| crystal | case | theory | calculated minimum direct energy gap [eV] |
|---|---|---|---|
| magnesium aluminium oxide spinel | +1.2% uniaxial strain along [111] | DFT (LDA) | 5.216 |